{"compound": "NaInSe2", "space_group": "R-3m", "method": "derived from perturbation theory for the dielectric response (r2SCAN)", "maximum principal refractive index n_max": 2.67, "mean Born effective charge Z* of indium [e]": 3.36}